Calculations on intermetallic LiZrNiIn in F-43m (temperature: 600, bands: hse06, carriers: holes, doping: 19) with strained cells' stresses (r²SCAN) yield a longitudinal modulus used as AMSET input of 212 GPa.